[rev-vdW-DF2//r²SCAN+rVV10] clean Si(001)-(2×1) surface, neutral S atom on Si's site, 2.36 nm² simulation cell (remark: r2SCAN+rVV10 missed its lab check; the dopant has lost some of that site's bonds; the reference's carrier lies at the surface, so it depends on that one's depth): segregation energy from the ninth atomic layer to the sixth atomic layer (negative if favourable) = -0.12 eV